Simulation summary

## C15H15ClF3NO3S [P-1]
r2SCAN+rVV10 results
Bader volume averaged over F sites: 14.8 Å³

## TiPd6Ag [P4/mmm]
r2SCAN results
Bader volume averaged over Ti sites: 9.5 Å³
Bader volume averaged over Pd sites: 16.1 Å³
Bader volume averaged over Ag sites: 15.0 Å³

## Hf2ZrTi3N6 [C2/m]
r2SCAN results
Bader volume averaged over Hf sites: 10.6 Å³
Bader volume averaged over Zr sites: 10.9 Å³
Bader volume averaged over Ti sites: 8.2 Å³
Bader volume averaged over N sites: 11.9 Å³

## K6Na14ZnTl18 [Pm-3]
r2SCAN results
Bader volume averaged over K sites: 25.1 Å³
Bader volume averaged over Na sites: 12.4 Å³
Bader volume averaged over Zn sites: 17.2 Å³
Bader volume averaged over Tl sites: 46.7 Å³

## Li2SnN2 [P-3m1]
r2SCAN results
Bader volume averaged over Li sites: 2.9 Å³
Bader volume averaged over Sn sites: 11.6 Å³
Bader volume averaged over N sites: 16.2 Å³

## FePd12Al3 [P4/mmm]
r2SCAN results
Bader volume averaged over Fe sites: 10.8 Å³
Bader volume averaged over Pd sites: 16.6 Å³
Bader volume averaged over Al sites: 7.3 Å³

## ZrMnSn [P63/mmc]
r2SCAN results
Bader volume averaged over Zr sites: 16.7 Å³
Bader volume averaged over Mn sites: 15.9 Å³
Bader volume averaged over Sn sites: 26.2 Å³

## Ca(OH)Cl [P63mc]
r2SCAN results
Bader volume averaged over Ca sites: 12.7 Å³
Bader volume averaged over O sites: 17.8 Å³
Bader volume averaged over H sites: 2.4 Å³
Bader volume averaged over Cl sites: 30.6 Å³